DFT results

Within r2SCAN meta-GGA, an In atom (neighbours O at 2.08, 2.12, 2.12, 2.23 and 2.31 Å; nearest metal Ga at 3.03 Å; 2.24 Å from the defect) at an O vacancy (charge +2; the missing O was bonded to 1 In, 1 Ga and 1 Zn; nearest metals In at 2.2 Å, Ga at 2.5 Å, Zn at 2.7 Å, Zn at 2.7 Å and In at 3.5 Å) in amorphous In-Ga-Zn-O (In:Ga:Zn = 3:2:1) (remark: such values missed their lab check, which had only other elements; a learned potential made the glass) is found to have a ¹¹⁵In quadrupole coupling C_Q (eQV_zz/h) of -249 MHz and an EFG asymmetry parameter η of 0.41.
Within B3LYP-D4/C-PCM, the intermediate in the aqueous cleavage of the Si-C bond of SiH-CH2 at a corner of the cage Si4(CH2)6, whose other corners bear H (a cluster model of SiC) by water (3 further explicit waters, in pure water, associative path; at this point: adduct) is found to have an interatomic distance r(Si-C) for the bond to the departing group of 1.925 angstrom, an interatomic distance between Si and O in the new bond of 1.816 angstrom and an angle between the newly formed bond and the leaving-group bond of 120 degrees.
Within HSE06 hybrid DFT, a complex of a missing O atom and a substitutional Ga impurity at the Zr site (VO–GaZr) in baddeleyite (ZrO2) (charge 0, spin 1/2, on the O site with 3 Zr at a mean 2.09 Å, about C1 symmetry, nucleus: Zr with 6 O at 2.04 to 2.26 Å, with the most spin) (remark: hardly checked against measurements for such a metal; this charge is never the stable one; much of the isotropic part may be the PAW potential's error; the isotropic part is numerically unsure by about 3 MHz; the orbital term is left out, and may be large; the isotropic part lacks core polarization) is found to have a ⁹¹Zr hyperfine interaction tensor eigenvalue closest to zero of -56.9 MHz, an A(⁹¹Zr) principal value (middle in magnitude) of -67.2 MHz and a ⁹¹Zr hyperfine interaction tensor eigenvalue of greatest magnitude of -102 MHz.
Within rev-vdW-DF2, the CF adsorbate on Ir(100) is found to have a sum of net atomic Bader charges over the adsorbate of -0.45 e, a work function change upon adsorption at one adsorbate per 1.19 nm² of 0.08 eV and a highest harmonic wavenumber of the adsorbate of 1030 cm⁻¹.
Within r2SCAN on r2SCAN+rVV10 geometries, the reaction Si-O + HCl → Si-Cl + H-O of one molecule with one Si-O bond in borosilicate glass (BSG) with 4 B atoms per 15 Si atoms (Si30B8O72 cell) (representative scissile bond of 1.62 Å, attacked Si center 4-fold coordinated by O, departing O 2-fold by Si with a bond angle of 151°) (remark: not checked against measurements; the glass is a bond-switching model) is found to have an energy of the pre-reaction complex relative to the gas-phase molecule and the bare glass of -0.23 eV.
Within HSE06 hybrid DFT, In on As's site near the interface of HfO2 on In-terminated InAs(001) (5.0 Å into the InAs from interface 2, the lower cation-terminated (001) face of InAs against HfO2, at a site bonded to 4 In) (remark: one site in one model; one charge is only metastable; this method missed its lab check; includes rebonding) is found to have a vertical charge transition level above the InAs VBM (charge 0 → -1) of 0.85 eV, an E_relax after vertical transition (0 → -1) of 0.38 eV, a vertical charge transition level above the InAs VBM (charge -1 → 0) of 0.21 eV, an E_relax after vertical transition (-1 → 0) of 0.25 eV and a ΔQ between the relaxed geometries of charge states 0 and -1 of 6.1 amu^½ Å.
atomic I adsorbed on Co/Si-terminated CoSi(100) precovered with 1.3 iPr-amd per nm² (1.56 nm² cell, iPr-amd: N,N'-diisopropylacetamidinate) was studied in rev-vdW-DF2 (remark: this method missed its lab check on clean surfaces; the clean surface's cell may differ in width), where its shift in adsorption energy vs. the clean surface (positive if weaker) equals -0.06 eV.
Within r2SCAN+rVV10 + harmonic transition-state theory on rescaled r2SCAN geometries and vibrations, O migration by the interstitial mechanism in CoSi2 (Fm-3m) (under 1 bar each of H2O and H2, as if the solution stayed dilute and no compound formed) (remark: not checked against measurements; one saddle of the network is mostly a move of host atoms, with an assumed prefactor; one hop wasn't confirmed by a DFT saddle, so a barrier may be higher) is found to have a log₁₀ of the permeability Φ (atoms m⁻¹ s⁻¹) at 100 °C of -11.1, a log₁₀ of the permeability Φ (atoms m⁻¹ s⁻¹) at 400 °C of 3.2 and a log₁₀ of the permeability Φ (atoms m⁻¹ s⁻¹) at 800 °C of 10.0.
Within r2SCAN+rVV10, the ligand transfer O* + TaF5 → O-TaF4* + F*, which hands F to a top Hf atom (originally bonded to 6 O) on bare monoclinic HfO2(-111) (1.31 nm² cell) is found to have a ZPE correction to the activation energy from the adsorbed state of 0.00 eV, a zero-point energy correction to the transition-state energy, relative to the separated reactants of 0.04 eV, a ZPVE correction to the adsorption energy before reaction of 0.04 eV and a ZPE correction to the reaction energy (separated reactants → product) of 0.06 eV.
Within r2SCAN+rVV10//rev-vdW-DF2, the elementary step C2H5* → CH3CH* + H* at the Al/Ru-terminated (110) surface of RuAl (remark: not checked against measurements; the slab's lower magnetic state isn't used) is found to have a reaction energy with each species adsorbed separately of -0.40 eV.
A complex of a substitutional Zr impurity at the Al site and a substitutional Si impurity at the Al site (ZrAl–SiAl) in alpha-Al2O3 (R-3c) (charge 0, atom: Si with 3 O at 1.72 Å, part of the defect) was studied in PBEsol ΔSCF on r2SCAN geometries (remark: such values missed their lab check; the frozen core may make Si's shifts 10 to 20% too large), where its Si 2p BE shift referenced to the silicon-on-aluminum defect with charge +1 equals -2.76 eV.
Within RPBE-D3//r2SCAN+rVV10, pyridine adsorbed on GaN(0001), with H on three in four of the top Ga atoms (adsorbed without dissociation, 0.95/nm²) (remark: not checked against measurements; the slab has an unscreened polarization field; at best metastable, as a reacted form is lower in r2SCAN+rVV10; a bond of the surface opens) is found to have an adsorption energy, defined as E(adsorbate/surface) − E(surface) − E(free adsorbate) of -1.39 eV.
A substitutional Fe impurity at the Si site (FeSi) in hexagonal NbSi2 (P6_222) was studied in optB86b-vdW on r2SCAN geometries (remark: not checked against measurements), where its solution energy of Fe relative to bulk Fe and bulk Si equals 1.53 eV.
Within r2SCAN + one-dimensional multiphonon theory with HSE06 coupling, a Se-on-Zn antisite (SeZn) in ZnSe (total magnetic moment 0 μB for q = +2 and 1 μB for q = +1) (remark: a lower electronic state was found; the carrier changes its orbital on the way; one charge would lose its carrier to a band; such values missed their lab check badly, and real capture can be far faster) is found to have a direct NMP hole capture cross section, 300 K, charge state +1 of 4.8e-21 cm².
Within r2SCAN meta-GGA, antipolar orthorhombic (Pbca) ZrO2 with uncompensated vacancies on 3.12% of the O sites (clamped to the polar phase's (111) plane at 0% biaxial strain, in its own lowest orientation, Zr32O62 cell) (remark: not checked against measurements) is found to have a total energy relative to the ferroelectric orthorhombic (Pca2_1) film of -11.8 meV per formula unit.
Within ωB97M-V/SMD//B3LYP-D4, aqueous-phase Si–Br cleavage through HF attack on a Si(SiH3)3–Br cluster representing silicon after halogen etching (extra explicit waters: 6, etchant: 1 M, mechanism: associative) (remark: this method missed its lab check; rough, as its top isn't a saddle) is found to have an electronic part (gas phase) of the Gibbs activation barrier at 25 °C of -29.7 kJ/mol, a continuum solvation contribution to the Gibbs energy of activation at 25 °C of 2.3 kJ/mol, a ZPE correction to the activation free energy at 25 °C of 8.1 kJ/mol, a thermal enthalpy contribution to ΔG‡ at 25 °C of 1.5 kJ/mol and a ΔG‡ − ΔH‡ at 25 °C (entropic term, −TΔS‡) of 51.6 kJ/mol.